First-principles data

compound  symmetry  functional  remark  result
Co₂GeAs  #187  r2SCAN meta-GGA  -  volume per atom 14 Å³ per atom
CeHSe  #109  r2SCAN meta-GGA  the magnetic order is undecided  max. atomic moment 0.92 Bohr magnetons; spontaneous magnetization 0.20 T